DFT results

According to GGA-PBEsol, monoclinic SrZrSbPO8 (space group Cm) (at the lattice parameters of SrZrSbAsO8) has an electron effective mass m* of 0.83 m0.